First-principles data

amorphous 10:1:1 indium-gallium-zinc oxide, In atom (bonded to 6 O; 3.12 Å from the defect) at interstitial H (charge -1; as a hydroxyl; nearest metals In at 2.6 Å, Ga at 2.6 Å, Ga at 2.8 Å, In at 2.8 Å and In at 3.1 Å) | r2SCAN (remark: not checked against measurements; a learned potential made the glass; it may ionize in a larger cell; metals trap two of the electrons, and in HSE06 such forms are almost never as stable as charge +1; includes a lasting rearrangement of the glass; without the cell's charged background, about 0.2 eV higher per unit of positive charge; with the core hole its sign may differ) | initial-state contribution to the In 1s binding energy shift from the average over In atoms in the defect-free film: -0.13 eV | initial-state contribution to the In 1s binding energy shift, referenced to the same atom with no defect present: 0.05 eV
hydroxylated monoclinic HfO₂(1̄11) surface (2.3 terminal OH/nm², 2.3 bridging OH/nm²), surface O atom (bonded to H and Hf, and to Hf of the adsorbate; 0.3 Å above the adsorbate-free surface's top heavy atom) beside the adsorbed product of the step O-HfI3* + H2O → O-HfI2(OH)* + HI (earlier: HfI4 binds at O-H and loses I as HI), coverage 0.76 × 10¹⁴ cm⁻² | r²SCAN on r²SCAN+rVV10 geometries (remark: the product may have lower forms) | Bader effective charge of oxygen in the ground state: -1.30 e | Bader charge on core-ionised O, counting the hole's positive charge: -0.82 e